First-principles data

With r2SCAN meta-GGA, we obtain for Sr₈IrGa₂ (C2/m, No. 12) an average volume of strontium atoms by Bader partitioning of 26.7 Å3, an average volume of iridium atoms by Bader partitioning of 62.7 Å3 and an average volume of gallium atoms by Bader partitioning of 60.9 Å3.

With HSE06 hybrid DFT, we obtain for RbAg₂Zn₂Br₇ (R32, No. 155) a calculated electronic band gap of 3.98 eV.